{"formula": "(40-1)-oriented Au5AgCu6 surface", "sg": "No. 12", "xc": "DFT-r2SCAN", "surface energy [J/m²]": 1.13}
{"formula": "(100)-oriented Cu4Ag13Te3I15 surface", "sg": "No. 25", "xc": "r2SCAN+rVV10", "surface energy [J/m²]": 0.20}
{"formula": "ThSi3N", "sg": "P-3m1", "case": "(10-10) surface", "xc": "DFT-r2SCAN", "surface energy [J/m²]": 1.31}
{"formula": "(111)-oriented IrHf surface", "sg": "No. 63", "xc": "DFT-r2SCAN", "surface energy [J/m²]": 1.97}
{"formula": "CsLaOs4Si4", "sg": "P4/mmm", "case": "(001) surface", "xc": "DFT-PBEsol", "surface energy [J/m²]": 0.33}
{"formula": "(10-1)-oriented Zn11Li13N12 surface", "sg": "No. 1", "xc": "DFT-r2SCAN", "surface energy [J/m²]": 1.10}
{"formula": "(101)-oriented Th3Si4 surface", "sg": "No. 71", "xc": "DFT-r2SCAN", "surface energy [J/m²]": 1.10}
{"formula": "(111)-oriented SnNi3N surface", "sg": "No. 221", "case": "no spin", "xc": "DFT-r2SCAN", "surface energy [J/m²]": 0.89}
{"formula": "MgNi2F6", "sg": "P-31m", "case": "(10-12) surface", "xc": "r2SCAN+U+rVV10", "surface energy [J/m²]": 1.02}
{"formula": "Ti9Nb9Zn17Ga37", "sg": "Immm", "case": "(100) surface", "xc": "DFT-r2SCAN", "surface energy [J/m²]": 1.31}
{"formula": "(201)-oriented CuO surface", "sg": "No. 131", "xc": "r2SCAN+U+rVV10", "remark": "perhaps lowered by a distortion", "surface energy [J/m²]": 1.49}
{"formula": "Sc2VO5", "sg": "Cmc21", "case": "(110) surface", "xc": "r2SCAN+rVV10", "surface energy [J/m²]": 0.94}
{"formula": "(111)-oriented AgHF2 surface", "sg": "No. 127", "xc": "DFT-r2SCAN", "surface energy [J/m²]": 0.27}
{"formula": "(10-11)-oriented TaTiLaO6 surface", "sg": "No. 162", "xc": "DFT-r2SCAN", "surface energy [J/m²]": 1.05}
{"formula": "(001)-oriented ThCr2Si2-type Rh2SrAs2 surface", "xc": "DFT-r2SCAN", "surface energy [J/m²]": 0.67}
{"formula": "(110)-oriented CoLaGe surface", "sg": "No. 198", "case": "no spin", "xc": "DFT-r2SCAN", "surface energy [J/m²]": 1.18}